First-principles data

When a sheet of GaTe (+1.5% biaxial strain in its plane) is calculated with HSE06@PBE, the calculated energy band gap is 1.89 eV.